- clean Mo(110), reaction C2H5O* → C2H5* + O* at a full inhibitor layer of ethanol (bound by EtOH → C2H5O* + ½ H2; 5.9 per nm²), 1.54 nm² cell: r²SCAN+rVV10 (remark: the reference surface relaxed to a lower form; the top and products are at different molecules of the layer) dTS(O–C) of the bond cleaved in the reaction 1.98 angstrom, lower bound for the imaginary normal-mode frequency of the first-order saddle point 689 1/cm, zero-point energy correction to the activation energy -0.10 eV